{"compound": "WSi3O8", "space_group": "C222", "method": "WC", "remark": "doubtful: it includes the strain energy of another functional's geometry", "mixing enthalpy with respect to I41/amd WO2 and I41/amd SiO2 [meV/atom]": 208.7}
{"compound": "WSiO4", "space_group": "I-4m2", "method": "r²SCAN", "remark": "doubtful: the cell and its end members may not have kept one structure", "mixing enthalpy with respect to I41/amd WO2 and I41/amd SiO2 [meV/atom]": 257.5}